Computed values

Crystal	Space group	System	Method	Remark	Result
O-site F dopant in a-InGaZnO4 (270 K/ps quench)	-	Fermi level at the conduction-band minimum, relative to ½F2 and ½O2	r2SCAN	a learned potential made the glass; not checked against measurements; some of its traps are shallow in r2SCAN, and may ionise in a larger cell	standard deviation over sites of the formation energy (charge -1) 0.42 eV
amorphous SiO2 of ordinary density, built by bond switching	-	one N2 molecule, at one cell's bottleneck, in a ring of 10 Si and 10 O atoms, centred 2.62 Å from the nearest atom of the undisturbed glass, closest contact N to O 2.61 Å	transition-state theory on r²SCAN+rVV10	this method missed its lab check on average over such films; the glass is a bond-switching model; uncertain by an order of magnitude or more; this model of silica is too open, and so too permeable	log10 of the permeability in mol/(m s Pa) (that cell's, dilute gas, 25 °C) -20.0; log10 of the permeability in mol/(m s Pa) (that cell's, dilute gas, 200 °C) -18.1; log10 of the permeability in mol/(m s Pa) (that cell's, dilute gas, 400 °C) -17.0; log10 of the permeability in mol/(m s Pa) (that cell's, dilute gas, 900 °C) -15.8
amorphous HfO2 (6.7 OH/nm²) after the reaction Ru(dmbd)(CO)3 → Ru(dmbd)(CO)2* + CO	-	reaction Ru(dmbd)(CO)2* + H2 → RuH(CO)2(dmbd·H)* (and then RuC8H12O2 leaves to the gas), 1.19 nm² supercell, gas pressure 10 Pa	transition-state theory on rev-vdW-DF2//r²SCAN+rVV10	not checked against measurements; an upper limit; one patch of a glass that a learned potential made; the precursor's own reaction is doubtful; the saddle may be that of another motion	log10 of the net rate per site in s⁻¹, ignoring competing reactions (150 °C) -3.9; log10 of the net rate per site in s⁻¹, ignoring competing reactions (250 °C) -2.1; log10 of the net rate per site in s⁻¹, ignoring competing reactions (350 °C) -0.8; log10 of the net rate per site in s⁻¹, ignoring competing reactions (450 °C) 0.1
amorphous In-Ga oxide (In:Ga = 1:1)	-	Ga atom (bonded to 4 O; to 5 O without the defect; 3.46 Å from the defect) at an O vacancy (charge 0; the missing O was bonded to 2 In and 1 Ga; nearest metals Ga at 1.5 Å, In at 1.7 Å, In at 2.7 Å, Ga at 3.1 Å and Ga at 3.2 Å)	HSE06 on r²SCAN geometries	such values missed their lab check; a learned potential made the glass	quadrupole coupling C_Q of ⁷¹Ga -17.3 MHz
interstitial C inside the layer in free-standing monolayer 2H-MoSe2	-	-	r²SCAN+rVV10	the same atoms are lower as another defect; not checked against measurements	binding energy of the free neutral atom to the sheet (positive if bound) 3.91 eV
gas-phase formation of MoH(O)2Br and SiH3SiH2Br from MoO2Br2 and Si2H6 via ligand exchange	-	-	transition-state theory with Eckart tunneling on PBE0-D3(BJ)//ωB97X-D3(BJ)	not checked against measurements	log10 of the rate constant in cm³ molecule⁻¹ s⁻¹ (100 °C, high-pressure limit) -28.7; log10 of the rate constant in cm³ molecule⁻¹ s⁻¹ (200 °C, high-pressure limit) -25.7; log10 of the rate constant in cm³ molecule⁻¹ s⁻¹ (300 °C, high-pressure limit) -23.7; log10 of the rate constant in cm³ molecule⁻¹ s⁻¹ (400 °C, high-pressure limit) -22.3
gaseous ZnMe(OCH2CF3)	-	name: methyl(2,2,2-trifluoroethoxo)zinc	binary-encounter-Bethe (BEB) theory on Hartree-Fock orbitals with an ωB97M-V threshold	not checked against measurements	electron-impact ionization rate coefficient (Maxwellian electrons, kT = 2 eV) 1.6e-16 m³/s; electron-impact ionization rate coefficient (Maxwellian electrons, kT = 3 eV) 1.5e-15 m³/s; electron-impact ionization rate coefficient (Maxwellian electrons, kT = 5 eV) 1.1e-14 m³/s; electron-impact ionization rate coefficient (Maxwellian electrons, kT = 10 eV) 6.7e-14 m³/s
CH3CCHC adsorbed on the Co(0001) surface	-	-	rev-vdW-DF2	this method missed its lab check	formation energy (against CH4(g) and H2(g)) 4.00 eV
2H-aluminum nitride	-	Al-site Sn, defect charge +1, conc. 1E20 cm-3, w/o free-carrier scattering, directional avg.	HSE06 (partly with r²SCAN force constants) + T-matrix and Boltzmann transport	the same calculation in r2SCAN missed its lab check on dopants that give free carriers; the defect's scattering is probably a little low	lattice thermal conductivity at 200 K 186 W/(m K); lattice thermal conductivity at 400 K 109 W/(m K); lattice thermal conductivity at 600 K 77.8 W/(m K)
zinc-blende SiGe	F-43m	vacancy of Si next to a vacancy of Si, an ordered alloy, net spin 1 μB at charge +1 and 0 μB at charge 0	r2SCAN	the same atoms are lower as another defect; it has rearranged away from the named sites; the spin is unsure; may be a broken-symmetry spin state; one charge would lose its carrier to a band; this method missed its lab check	transition level above valence band (+1/0) -0.05 eV; transition level below conduction band (+1/0) 0.83 eV
Zr	P63/mmc	O migration by the interstitial mechanism, in the fastest direction, nearly isotropic	PBEsol + harmonic transition-state theory on rescaled r²SCAN geometries and vibrations	the same calculation in r2SCAN missed its lab check on diffusivities	log10 of the diffusivity in m²/s (100 °C) -33.0; log10 of the diffusivity in m²/s (400 °C) -21.0; log10 of the diffusivity in m²/s (800 °C) -15.5; activation energy of diffusion (Arrhenius slope at 400 °C) 1.99 eV; log10 of the diffusion prefactor D0 in m²/s (400 °C) -6.1
isolated neutral O–Tl diatomic system	-	lowest electronic state found, relative to the separated-atom limit	scalar-relativistic Hartree-Fock	not checked against measurements; lacks spin-orbit coupling, which matters here	interaction energy (1.4 Å apart) 10.14 eV; interaction energy (1.5 Å apart) 5.512 eV; interaction energy (1.6 Å apart) 2.711 eV; interaction energy (1.8 Å apart) -0.010 eV
(0001) face of bare ruthenium	-	ordered monolayer of the carboxylic acid C9H18O2 (R-COOH → RCOO* + ½ H2, R = octyl), surface density 5.29 molecules per nm², 1 in each cell	r²SCAN+rVV10 on rev-vdW-DF2 geometries	this kind of calculation missed its lab check; such changes were mostly too negative	change in work function on coating -1.84 eV
diamond cubic Si	Fd-3m	B on Si's site next to Ga on Si's site, charge 0, C3v symmetry, atom: the defect's B, with 3 Si and 1 Ga as neighbours	r2SCAN	the structure may be metastable in r2SCAN; the ground state's spin is unsure; the structure changed as it relaxed; a nearby empty level may soften the modes too much	single-atom (Einstein) wavenumber (stiffest axis, with all other atoms held) 601 cm-1; single-atom (Einstein) wavenumber (middle axis, with all other atoms held) 574 cm-1; single-atom (Einstein) wavenumber (softest axis, with all other atoms held) 373 cm-1
isolated neutral Ar–Lu diatomic system	-	lowest electronic state found, relative to the separated-atom limit	scalar-relativistic Hartree-Fock	not checked against measurements	interaction energy (3.5 Å apart) 0.148 eV
substrate-free ZrO2 film 6 cation layers thick, cut parallel to the (110) plane of the monoclinic P21/c crystal	-	bare surfaces	HSE06 on r²SCAN+rVV10 geometries	not checked against measurements; the k-mesh can miss a band edge	ionisation energy (mean of both faces) 6.75 eV; electron affinity (mean of both faces) 1.55 eV; calculated band gap (counting any surface states) 5.20 eV